Computed values

compound; symmetry; method; ΔH_mix relative to MoIr (Pmma) and MoCo (Pmma) [meV per atom]
IrCo₃Mo₄; Pmm2, no. 25; RPA@r²SCAN; 11.55